Computed values

With r²SCAN, we obtain for tetragonal LaYBiO2 (I4mm, No. 107) an imaginary part of the interband dielectric function at 0.5 eV of 2.7, an imaginary part of the interband dielectric function at 0.75 eV of 0.69, an imaginary part of the interband dielectric function at 1 eV of 0.26, an imaginary part of the interband dielectric function at 1.25 eV of 0.12, an imaginary part of the interband dielectric function at 1.5 eV of 0.28 and an imaginary part of the interband dielectric function at 2 eV of 0.26. With r²SCAN+rVV10, we obtain for C4H14F6N2O6P2U2 (P21/c) a magnitude of the U spin magnetic moment with spin-orbit coupling of 1.56 μ_B and a net μ_spin (SOC) of 1.90 μB per formula unit. With r²SCAN, we obtain for rhombohedral TaV2C2 (R-3m, No. 166) an average interband ε₂ between 800 and 2500 nm of 33. Calculations on tetragonal Cs2SeBr4Cl2 (I4/mmm, No. 139) with r²SCAN+rVV10 yield a Br-site Vzz of 47.7 ×10²¹ V/m², an asymmetry parameter of the electric field gradient at Br of 0.02, a Br quadrupolar coupling magnitude of 356 MHz, a highest nuclear quadrupole resonance frequency of bromine of 178 MHz, a Cl-site Vzz of 21.6 ×10²¹ V/m² and an asymmetry parameter of the electric field gradient at Cl of 0.00.